Within DD-PBE0 on HSE06 geometries, a pair made of substitutional tungsten on the hafnium site and substitutional silicon on the hafnium site in monoclinic HfO2 [P2_1/c, monoclinic] (charge 0, spin 1, about C1 symmetry, nucleus: Hf with 7 O at 2.07 to 2.30 Å, 3.33 Å from the atom with the most spin) (remark: hardly checked against measurements for such a metal; the isotropic part lacks core polarization) is found to have an isotropic hyperfine coupling constant of ¹⁷⁷Hf of 13.6 MHz and a dipolar ¹⁷⁷Hf hyperfine coupling constant T (A∥ = a_iso + 2T) of 0.46 MHz.